First-principles data

formula & symmetry & system & functional & direction-averaged surface stress (tensile positive) [N/m] \\
\hline
orthorhombic RbAuUSe$_3$ (0 1 1) & #63 & outermost layer Au, subsurface Se & r2SCAN+rVV10 & 0.2 \\
cubic VWMo$_2$ (1 1 0) & #225 & outermost layer VWMo$_2$, subsurface VWMo$_2$ & r2SCAN meta-GGA & 3.7 \\
La5V3O7S6 & Pmmn & (011) surface, ending in LaOS over O & r2SCAN meta-GGA & 0.5 \\
tau7-Fe$_2$Al$_3$Si$_3$ (0 1 0) & - & outermost layer Al, subsurface Fe$_4$Al$_4$Si$_6$ & r2SCAN meta-GGA & 1.3 \\
Ba2Mg12Sn7 & P-3 & (0001) surface, ending in BaMg6Sn3 over Sn & r2SCAN meta-GGA & 0.4 \\
orthorhombic EuCu (1 0 0) & #62 & outermost layer Eu, subsurface Cu & r2SCAN meta-GGA & 0.8 \\
Pr5Sn3 & P63/mcm & (10-10) surface, ending in Sn over Pr & r2SCAN meta-GGA & 1.2 \\
orthorhombic CsCu$_2$Br$_3$ (1 1 0) & #63 & outermost layer Br, subsurface Cs & r2SCAN+rVV10 & -0.2 \\
tetragonal GdCu$_2$Si$_2$ (1 0 1) & #139 & outermost layer half a layer of Gd, subsurface Cu & r2SCAN meta-GGA & 0.8 \\
orthorhombic CaAg$_2$ (0 1 1) & #74 & outermost layer Ag, subsurface CaAg & r2SCAN meta-GGA & 0.5 \\
syngenite (K$_2$Ca(SO$_4$)$_2$·H$_2$O) & - & (0 1 0) slab, outermost layer K, subsurface 2 O & r2SCAN meta-GGA & 0.3 \\
tetragonal Zr$_3$Ge (1 0 0) & #86 & outermost layer Zr, subsurface Ge and Zr & r2SCAN meta-GGA & 1.3 \\